Computed values

A C atom (in C3H8O2V; bonded to H, O and 2 C) of the adsorbed product of the step O-VO(OiPr)2* → O-VHO(OiPr)* + Me2C=O (earlier: VO(OiPr)3 binds at O-H and loses OiPr as iPrOH) on α-cristobalite SiO2(101) surface with 4.9 single silanol groups per nm² (adsorption density 0.61 nm⁻²) was studied in r²SCAN on r²SCAN+rVV10 geometries (remark: the product may have lower forms), where its Bader charge on C in the ground state equals 0.43 e, its Bader charge on C in the core-hole state, including the charge of the hole equals -0.56 e and its increase in the adsorbate's Bader electron population with the core hole (an overestimate of the charge transfer) equals 0.13.